First-principles data

With DFT-PBE, we obtain for a (10-11)-oriented surface of rhombohedral PtTe (R-3m, No. 166) (13.5 Å film) (remark: doubtful: it includes the strain energy of another functional's geometry) a specific surface energy of 0.70 J/m^2.

Calculations on the (100) surface of matlockite-type BaFI (P4/nmm) (9.2 Å film) with RPBE (remark: doubtful: it includes the strain energy of another functional's geometry) yield a specific surface energy of 0.17 J/m^2.